With r²SCAN+rVV10, we obtain for vacancy-compensated Fe-doped Hf₀.₅Zr₀.₅O₂ (monoclinic, P21/c) with 6.25% Fe on cation sites and 1.56% vacancies on O sites (stress-free, one quasi-random Hf15Zr15Fe2O63 cell) an ECN(O) of 3.4 and a mean bond length around O of 2.125 Å.
Calculations on Mg-substituted polar orthorhombic Hf₀.₅Zr₀.₅O₂ with Mg on 6.25% of cation sites and 3.12% of the O sites vacant to compensate it (stress-free, one quasi-random Hf15Zr15Mg2O62 cell) with r²SCAN+rVV10 yield an ECN(O) of 3.4 and a mean bond length around O of 2.129 Å.
With r²SCAN+rVV10, we obtain for HfO₂:Al,Nb (6.25 and 6.25 cat%, respectively) in the monoclinic P21/c phase (stress-free, one quasi-random Hf28Al2Nb2O64 cell) an ECN(O) of 3.3 and a mean bond length around O of 2.104 Å.
Calculations on Al/Ta co-doped tetragonal ZrO₂ (P42/nmc) with 6.25% Al and 6.25% Ta on the cation sites (clamped to the polar phase's (001) plane at +2% biaxial strain, in its own lowest orientation, one quasi-random Zr28Al2Ta2O64 cell) with r²SCAN+rVV10 (remark: the tetragonal cell is distorted, and is tetragonal only on average) yield an ECN(O) of 2.9 and a mean bond length around O of 2.092 Å.
Calculations on antipolar orthorhombic (Pbca) Hf₀.₅Zr₀.₅O₂ doped with 6.25 cat.% Ga, charge-compensated by oxygen vacancies on 1.56% of the O sites (clamped to the polar phase's (111) plane at -3% biaxial strain, in its own lowest orientation, one quasi-random Hf15Zr15Ga2O63 cell) with r²SCAN+rVV10 yield an ECN(O) of 3.4 and a mean bond length around O of 2.107 Å.
With r²SCAN+rVV10, we obtain for tetragonal (P42/nmc) ZrO2 with La on 6.25% of the cation sites, Ge on 3.12% of the cation sites and compensating vacancies on 1.56% of the O sites (stress-free, one quasi-random Zr29La2GeO63 cell) an ECN(O) of 3.2 and a mean bond length around O of 2.137 Å.
Calculations on monoclinic (P21/c) Hf0.5Zr0.5O2 with Gd on 6.25% of the cation sites and compensating vacancies on 1.56% of the O sites (clamped to the polar phase's (001) plane at +3% biaxial strain, in its own lowest orientation, one quasi-random Hf15Zr15Gd2O63 cell) with r²SCAN+rVV10 yield an ECN(O) of 3.4 and a mean bond length around O of 2.144 Å.
With r²SCAN+rVV10, we obtain for ZrO₂:Si,Sn (6.25 and 6.25 cat%, respectively) in the monoclinic P21/c phase (stress-free, one quasi-random Zr28Si2Sn2O64 cell) (remark: the monoclinic phase is strongly distorted; a more distorted form of the stress-free monoclinic phase is lower) an ECN(O) of 3.0 and a mean bond length around O of 2.081 Å.
With r²SCAN+rVV10, we obtain for polar orthorhombic (Pca2_1) ZrO₂, Y on 12.5% of cation sites, Si on 6.25% of cation sites, compensating O vacancies on 3.12% of O sites (stress-free, one quasi-random Zr26Y4Si2O62 cell) an ECN(O) of 3.0 and a mean bond length around O of 2.084 Å.
Calculations on antipolar orthorhombic (Pbca) Hf₀.₅Zr₀.₅O₂ doped with 6.25 cat.% Lu, charge-compensated by oxygen vacancies on 1.56% of the O sites (stress-free, one quasi-random Hf15Zr15Lu2O63 cell) with r²SCAN+rVV10 yield an ECN(O) of 3.4 and a mean bond length around O of 2.141 Å.
Calculations on antipolar orthorhombic (Pbca) ZrO2 with Y on 6.25% of the cation sites and Nb on 6.25% of the cation sites (stress-free, one quasi-random Zr28Y2Nb2O64 cell) with r²SCAN+rVV10 yield an ECN(O) of 3.4 and a mean bond length around O of 2.144 Å.
With r²SCAN+rVV10, we obtain for Si-doped monoclinic Hf₀.₅Zr₀.₅O₂ (P21/c) with 6.25% of cation sites substituted (clamped to the polar phase's (111) plane at -3% biaxial strain, in its own lowest orientation, one quasi-random Hf15Zr15Si2O64 cell) (remark: the monoclinic phase is strongly distorted) an ECN(O) of 3.0 and a mean bond length around O of 2.068 Å.
Calculations on the tetragonal polymorph of Hf₀.₅Zr₀.₅O₂ (P42/nmc) with titanium replacing 6.25% of the host cations (clamped to the polar phase's (001) plane at +1% biaxial strain, in its own lowest orientation, one quasi-random Hf15Zr15Ti2O64 cell) with r²SCAN+rVV10 (remark: the tetragonal cell is distorted, and is tetragonal only on average) yield an ECN(O) of 3.1 and a mean bond length around O of 2.112 Å.
Calculations on antipolar orthorhombic (Pbca) ZrO2 with Ga on 3.12% of the cation sites and Ta on 3.12% of the cation sites (stress-free, one quasi-random Zr30GaTaO64 cell) with r²SCAN+rVV10 yield an ECN(O) of 3.4 and a mean bond length around O of 2.138 Å.
With r²SCAN+rVV10, we obtain for vacancy-compensated Ba-doped Hf₀.₅Zr₀.₅O₂ (monoclinic, P21/c) with 3.12% Ba on cation sites and 1.56% vacancies on O sites (clamped to the polar phase's (111) plane at +1% biaxial strain, in its own lowest orientation, one quasi-random Zr16Hf15BaO63 cell) an ECN(O) of 3.3 and a mean bond length around O of 2.123 Å.
With r²SCAN+rVV10, we obtain for antipolar orthorhombic (Pbca) Hf₀.₅Zr₀.₅O₂ doped with 6.25 cat.% Al, charge-compensated by oxygen vacancies on 1.56% of the O sites (clamped to the polar phase's (111) plane at 0% biaxial strain, in its own lowest orientation, one quasi-random Hf15Zr15Al2O63 cell) an ECN(O) of 3.3 and a mean bond length around O of 2.117 Å.
Calculations on La/Nb co-doped tetragonal ZrO₂ (P42/nmc) with 6.25% La and 6.25% Nb on the cation sites (stress-free, one quasi-random Zr28La2Nb2O64 cell) with r²SCAN+rVV10 yield an ECN(O) of 3.2 and a mean bond length around O of 2.145 Å.
Calculations on m-HfO₂ (space group P21/c) with substitutional La at 3.12% and Sc at 3.12% of cation sites plus charge-compensating vacancies at 1.56% of O sites (stress-free, one quasi-random Hf30LaScO63 cell) with r²SCAN+rVV10 yield an ECN(O) of 3.4 and a mean bond length around O of 2.128 Å.
With r²SCAN+rVV10, we obtain for polar orthorhombic (Pca21) ZrO2 with La on 6.25% of the cation sites and W on 3.12% of the cation sites (stress-free, one quasi-random Zr29La2WO64 cell) an ECN(O) of 3.3 and a mean bond length around O of 2.140 Å.
With r²SCAN+rVV10, we obtain for Si-doped monoclinic Hf₀.₅Zr₀.₅O₂ (P21/c) with 3.12% of cation sites substituted (stress-free, one quasi-random Zr16Hf15SiO64 cell) an ECN(O) of 3.3 and a mean bond length around O of 2.110 Å.
With r²SCAN+rVV10, we obtain for polar o-phase Hf₀.₅Zr₀.₅O₂ (Pca2_1) doped with Ca on 3.12% of cation sites, with 1.56% of the O sites vacant for charge compensation and a further 1.56% vacant uncompensated (stress-free, one quasi-random Zr16Hf15CaO62 cell) an ECN(O) of 3.4 and a mean bond length around O of 2.137 Å.
Calculations on charge-compensated Mg-doped tetragonal Hf₀.₅Zr₀.₅O₂ (P42/nmc) with Mg on 3.12% of cation sites and vacancies on 1.56% of O sites (clamped to the polar phase's (001) plane at -1% biaxial strain, in its own lowest orientation, one quasi-random Zr16Hf15MgO63 cell) with r²SCAN+rVV10 yield an ECN(O) of 3.4 and a mean bond length around O of 2.139 Å.
With r²SCAN+rVV10, we obtain for monoclinic (P21/c) Hf0.5Zr0.5O2 with Er on 6.25% of the cation sites and compensating vacancies on 1.56% of the O sites (clamped to the polar phase's (001) plane at -2% biaxial strain, in its own lowest orientation, one quasi-random Hf15Zr15Er2O63 cell) an ECN(O) of 3.4 and a mean bond length around O of 2.116 Å.
Calculations on antipolar orthorhombic (Pbca) Hf₀.₅Zr₀.₅O₂ doped with 9.38 cat.% Sr, charge-compensated by oxygen vacancies on 4.69% of the O sites (stress-free, one quasi-random Zr15Hf14Sr3O61 cell) with r²SCAN+rVV10 yield an ECN(O) of 3.2 and a mean bond length around O of 2.132 Å.